Simulation summary

bismuth monotelluride (Fm3̄m) was studied in r²SCAN+rVV10, where its net moment equals 0.00 μB per atom.

Within r2SCAN, GaSi₂P (Pmn2₁) is found to have a net moment of 0.00 μB per atom.

Within r²SCAN+rVV10, LaRhH5 (Immm) is found to have a net moment of 0.00 μB per atom.

Ni₂CuAl (Fm3̄m) was studied in r2SCAN, where its net moment equals 0.08 μB per atom.

V3CrP4 (P-6m2) was studied in r2SCAN, where its net moment equals 0.00 μB per atom.

Within r2SCAN, LiScTe₂ (I4₁/amd) is found to have a net moment of 0.00 μB per atom.

PdThN (P4/nmm) was studied in r²SCAN+rVV10, where its net moment equals 0.00 μB per atom.

matlockite-type BaIF (P4/nmm) was studied in rev-vdW-DF2, where its net moment equals 0.00 μB per atom.

Na₂Au₃Ge (R3̄m) was studied in r2SCAN, where its net moment equals 0.00 μB per atom.

CaAgPb₂O₆ (Cmmm) was studied in r2SCAN, where its net moment equals 0.00 μB per atom.

Ca₃As₂P (P6̄2m) was studied in r²SCAN+rVV10, where its net moment equals 0.00 μB per atom.

Within r²SCAN+rVV10, Rb₂(BF₄)(HF₂) (R3m) is found to have a net moment of 0.00 μB per atom.